Computed values

Fe$_{2}$Be$_{17}$ intermetallic (space group R-3m), compare: mixture; RPBE against the same mixture relaxed again; RPBE reaction energy for formation from the competing phases -12 meV per atom
Th$_{2}$TcCo$_{3}$ intermetallic (space group C2/m), compare: mixture; RPBE against the same mixture relaxed again; RPBE reaction energy for formation from the competing phases 79 meV per atom